Simulation summary

We ran DFT-PBEsol on ZrYSb2 in R-3m and found that its density of states within about 0.2 eV of the Fermi level is 0.529 states/eV per atom, its mean Fermi velocity is 4.858 10⁵ m/s, its shear modulus (Hill average) is 41.08 GPa, its Young's modulus (Hill average) is 105.6 GPa, its elastic constant C11 is 134.9 GPa and its elastic constant C12 is 42.42 GPa.
We ran hybrid DFT (HSE06) on TiHfC2 in Pmmn and found that its density of states within about 0.2 eV of the Fermi level is 0.088 states/eV per atom, its shear modulus (Hill average) is 198.5 GPa, its Young's modulus (Hill average) is 473.4 GPa, its Poisson's ratio (Hill average) is 0.192, its longitudinal speed of sound in a polycrystal is 7.521 km/s and its transverse speed of sound in a polycrystal is 4.641 km/s.